Σ5(310) grain boundary in tungsten with chlorine segregated to interstitial site 3 by PET-MAD (a learned potential, grain ang: 16, relaxed ang: 12) -> per-defect segregation energy -3.49 eV, grain boundary energy -1.37 J m-2, excess volume 1.10 Å